{"formula": "orthorhombic Zr-Rh compound ZrRh₂", "sg": "Pnma", "case": "(100) slab, 11.1 Å thick film", "xc": "HSE", "D(E) averaged from about 0.2 eV below to about 0.2 eV above EF [states/eV per atom]": 0.539}
{"formula": "tetragonal LaFeCoB₂ (lanthanum iron cobalt boride)", "sg": "I4̄m2", "xc": "TM", "D(E) averaged from about 0.2 eV below to about 0.2 eV above EF [states/eV per atom]": 0.412}
{"formula": "W2Ga2Al7", "case": "(010) film, about 12 Å thick (on the ordered crystal's own axes), with In for the outermost Ga", "xc": "BEEF-vdW", "D(E) averaged from about 0.2 eV below to about 0.2 eV above EF [states/eV per atom]": 0.468}
{"formula": "BaPdAg2", "sg": "R-3m", "case": "(11-20) surface, 9.3 Å film", "xc": "HLE17", "D(E) averaged from about 0.2 eV below to about 0.2 eV above EF [states/eV per atom]": 0.552}